First-principles data

formula & symmetry & system & theory & remark & photon energy at which absorption reaches 1 per μm [eV] \\
\hline
monoclinic Li$_4$CaSn$_4$Te$_7$ & P2$_1$/m & - & r2SCAN+rVV10 with independent particles and HSE06's gap, where absorption reaches 1 per μm & - & 1.01 \\
InSnO3F & Amm2 & - & r2SCAN+rVV10 with independent particles and HSE06's gap, where absorption reaches 1 per μm & 0.59 eV above the gap & 3.41 \\
Na2SnI4 & Fmmm & gap: HSE06, wavelength: 589, thickness: 500 & r2SCAN with independent particles and HSE06's gap, where absorption reaches 1 per μm & by direct transitions alone, 0.17 eV above the indirect gap & 2.55 \\
rhombohedral InTe & R3m & - & r2SCAN+rVV10 with independent particles and HSE06's gap, where absorption reaches 1 per μm & - & 1.27 \\
MoO2Br2 & Cc & - & r2SCAN+rVV10 with independent particles and HSE06's gap, where absorption reaches 1 per μm & - & 2.30 \\
orthorhombic LiAg$_3$O$_2$ & Ibam & - & r2SCAN with independent particles and HSE06's gap, where absorption reaches 1 per μm & 0.57 eV above the gap & 2.41 \\
hexagonal KNb2ReSe6 & P-6 & - & r2SCAN+rVV10 with independent particles and r2SCAN+rVV10's gap, where absorption reaches 1 per μm & - & 1.16 \\
tetragonal Sb$_{16}$O$_{23}$ & P$\bar{4}$2$_1$m & gap: HSE06, wavelength: 589, thickness: 500 & r2SCAN with independent particles and HSE06's gap, where absorption reaches 1 per μm & - & 3.09 \\
Si2SBr2 & Cmcm & - & an independent-particle absorption spectrum (r2SCAN+rVV10, shifted to HSE06's gap) & by direct transitions alone, 0.10 eV above the indirect gap & 1.58 \\
orthorhombic SrPtS & Pnma & gap: HSE06, wavelength: 589, thickness: 500 & r2SCAN+rVV10 with independent particles and HSE06's gap, where absorption reaches 1 per μm & by direct transitions alone, 0.06 eV above the indirect gap & 1.24 \\
hexagonal NaBaSb & P$\bar{6}$2m & - & r2SCAN+rVV10 with independent particles and G0W0's gap, where absorption reaches 1 per μm & - & 1.76 \\
monoclinic TeBr$_2$Cl$_2$ & P2/c & - & r2SCAN+rVV10 with independent particles and HSE06's gap, where absorption reaches 1 per μm & by direct transitions alone, 0.03 eV above the indirect gap & 3.14 \\
tetragonal BaCu$_2$O$_2$ & I4$_1$/amd & - & r2SCAN+rVV10 with independent particles and HSE06's gap, where absorption reaches 1 per μm & - & 2.77 \\
triclinic CaCd(SeCN)$_4$ & P$\bar{1}$ & gap: own, wavelength: 589, thickness: 500 & r2SCAN with independent particles and r2SCAN's gap, where absorption reaches 1 per μm & - & 3.43 \\